formula & symmetry & system & functional & remark & result & lab value \\
\hline
MnLiCs$_{2}$Cl$_{6}$ & C2/m & - & r²SCAN+U+rVV10 & - & calculated E$_{g}$ (direct) 0.65 eV & - \\
Au$_{2}$PtBr$_{6}$ & C2/m & - & r²SCAN+rVV10 & - & calculated density 6.81 g cm⁻³; decomposition energy (negative if stable) 45 meV atom⁻¹; crystal binding energy relative to isolated atoms 2.69 eV per atom & - \\
Ir$_{2}$BiSbS$_{2}$ & P2$_{1}$ & - & r²SCAN+rVV10 & - & V/N 19.0 Å³/atom & - \\
CaMnF5 & Immm & - & r²SCAN+U & the magnetic order is undecided & maximum local magnetic moment 3.27 μ_B; spontaneous magnetization 0.45 T; energy change from FM to the most stable non-FM ordering 0.0 meV per magnetic atom & - \\
TiCl$_{3}$ & C2/m & - & r²SCAN+rVV10 & - & calculated density 2.81 g cm⁻³; decomposition energy (negative if stable) -78 meV atom⁻¹; crystal binding energy relative to isolated atoms 4.19 eV per atom & TiCl3 (hexagonal): density 2.64 g/cm³ (298 K); TiCl3 (phase not stated): cohesive energy 3.93 eV per atom (heats of formation) \\
CuLi$_{4}$F$_{7}$ & F$\bar{4}$3m & - & r²SCAN & - & magnetization M 0.00 Bohr magnetons per atom & - \\
MnBr$_{2}$·2H$_{2}$O & Immm & - & r²SCAN+rVV10 & - & calculated density 3.33 g cm⁻³; decomposition energy (negative if stable) 14 meV atom⁻¹; crystal binding energy relative to isolated atoms 3.50 eV per atom & MnBr2(H2O)2 (CoCl2·2H2O type, monoclinic, C2/m): density 3.102 g/cm³ (298 K, X-ray density) \\
Cr$_{3}$MnS$_{5}$Br & Cm & - & r²SCAN & - & magnetization M 0.80 Bohr magnetons per atom & - \\
AuMnCs$_{2}$Cl$_{6}$ & I4/mmm & - & PBE & - & calculated density 3.81 g cm⁻³; crystal binding energy relative to isolated atoms 3.02 eV per atom & - \\
PbPt$_{2}$Y & P6$_{3}$/mmc & compare: mixture & RPBE & - & GGA-RPBE atomic volume 22.10 Å³/atom; formation energy computed using the RPBE functional -0.752 eV per atom & - \\
Ti$_{2}$ZnMgO$_{6}$ & R3 & - & r²SCAN & - & calculated electronic band gap 3.50 eV & - \\
V$_{2}$K$_{4}$O$_{7}$ & C2/m & treated as non-magnetic & r²SCAN+U & - & calculated electronic band gap 3.90 eV & - \\
Pt$_{2}$Na$_{3}$RbC$_{4}$ & P2$_{1}$/m & - & r²SCAN & - & E$_{form}$ -0.13 eV per atom & - \\
PaAcO$_{4}$ & C2/c & treated as non-magnetic & r²SCAN & - & V/N 15.3 Å³/atom & - \\
FeMnSm$_{2}$O$_{6}$ & P2$_{1}$/c & - & r²SCAN & - & V/N 11.6 Å³/atom & - \\
hexagonal perovskite Nb$_{4}$Ba$_{5}$O$_{15}$ & - & - & r²SCAN & - & energy released on reacting with solid Si 1.42 eV per Si atom; first-stage gravimetric Si uptake capacity 2.6 % & - \\
Ga$_{3}$Zn$_{2}$F$_{13}$ & R$\bar{3}$m & - & PBE & - & V/N 23.8 Å³/atom & - \\
Sn$_{3}$Fe$_{5}$ & Cmcm & - & PBE & - & calculated density 8.51 g cm⁻³; decomposition energy (negative if stable) 62 meV atom⁻¹; crystal binding energy relative to isolated atoms 4.20 eV per atom; density of states at the Fermi level 0.61 per eV per atom & - \\
CdZnO$_{4}$H$_{4}$ & Pm & - & HSE06 & - & calculated electronic band gap 3.83 eV & - \\
CaLaNi2C4 & Amm2 & - & r²SCAN & - & E$_{form}$ -0.30 eV per atom & - \\
Heusler GaHfPd$_{2}$ & - & - & PBE & - & magnetization M 0.00 Bohr magnetons per atom & - \\
ZrGeO$_{4}$ & I4$_{1}$/amd & - & r²SCAN & - & calculated density 5.35 g cm⁻³; decomposition energy (negative if stable) 20 meV atom⁻¹; crystal binding energy relative to isolated atoms 6.27 eV per atom & - \\
WNb$_{3}$GdC$_{5}$ & R3m & - & r²SCAN & - & maximum local magnetic moment 6.90 μ_B; spontaneous magnetization 0.68 T; absolute spin polarisation at the Fermi level 6 %; energy change from FM to the most stable non-FM ordering 1 meV per magnetic atom & - \\
Mg$_{3}$CaTe$_{4}$ & Pmn2$_{1}$ & - & HSE06 & - & magnetization M 0.00 Bohr magnetons per atom & - \\